{"compound": "PbGeSSe", "space_group": "Pm", "method": "rev-vdW-DF2", "hole effective mass mh* harmonically averaged over directions [m0]": 0.309}
{"compound": "Sb2CoFeO6", "space_group": "R3", "method": "PET-OMat-S (machine-learned potential)", "C44 [GPa]": 27.01}